First-principles data

formula & space group & theory & remark & density of electronic states g(E) within roughly 0.4 eV on either side of the Fermi level [states/eV per atom] \\
\hline
Ta₂NbAl₉ & Fmmm, no. 69 & r2SCAN-L & - & 0.174 \\
YCuO₃ & R-3c, no. 167 & LDA & - & 0.261 \\
Pt₂SOTe₂ & Cm, no. 8 & LDA & - & 0.297 \\
Hg4SiGe3Te4 & P3m1 & r2SCAN & doubtful & 0.154 \\